## Si_1 on W(110)
r2SCAN+rVV10 results
shortest interatomic distance to W at the equilibrium adsorption site (lowest in energy): 2.43 Å
adatom z coordinate at its ground-state site, with the clean surface's topmost atom at z = 0: 1.77 Å
Bader charge at the lowest-energy site: -0.33 e
absolute Hirshfeld spin moment of the adatom at its most stable site: 0.00 μB